First-principles data

formula	functional	shortest bond from adsorbate Al to surface Ru [Å]	shortest bond from adsorbate H to surface Ru [Å]	Al-Cl bond length within the adsorbate [Å]	longest Al-H bond length within the adsorbate [Å]
AlH3Cl adsorbate on Ru(0001)	rev-vdW-DF2	2.54	1.68	2.11	1.91